Computed values

With Stillinger-Weber (force field), we obtain for Cd5SSe3Te (space group R3m, rhombohedral) (-1.2% axial strain in the [11-20] direction) a lowest optical phonon frequency at Γ (imaginary shown as negative) of 37.92 1/cm.
With SG4, we obtain for ZrTiC (space group R-3m, rhombohedral) a calculated energy gap of 0.00 eV.
Calculations on GePb2C2Sn (space group P3m1, trigonal) with DFT (PBEsol) (remark: without LO-TO splitting) yield a highest Γ-point phonon frequency of 571 1/cm.
Calculations on RhYH6 (space group R-3m, rhombohedral) with HSE06 hybrid DFT yield a calculated energy gap of 1.90 eV.
With DFT (PBEsol), we obtain for Zn3Hg2MgSe6 (space group P3m1, trigonal) (remark: without LO-TO splitting) a highest Γ-point phonon frequency of 307 1/cm.
Calculations on VNbTa4C3 (space group P3m1, trigonal) with HISS yield a cell volume per atom of 13.1 Å³ per atom.
Calculations on InRhZrMg (space group F-43m, cubic) with rSCAN yield a cell volume per atom of 18.6 Å³ per atom.
With PET-MAD-S 1.6 (machine-learned potential), we obtain for Sn3Si5 (space group R3m, rhombohedral) a ΔEf of 0.20 eV atom⁻¹.
With r2SCAN meta-GGA, we obtain for Zn2SeTe (space group I-42d, tetragonal) a ΔEf of -0.69 eV atom⁻¹.
Calculations on Li2MoOF5 (space group Cm) with AM05 yield a total magnetic moment per atom of 0.11 μB/atom.
With r2SCAN meta-GGA, we obtain for CoV6Se2 (space group P-62m, hexagonal) a ρ_calc of 7.164 g/cm³, an average nearest-neighbor distance of 2.438 Å, a unit-cell parameter a of 6.488 Å, a cell length c of 3.322 Å and an avg. 1NN shell distance (V site) of 2.690 Å.
Calculations on La2C (space group P-3m1) (on the lattice of Y2C) with HSE06 hybrid DFT yield a calculated energy gap of 0.00 eV.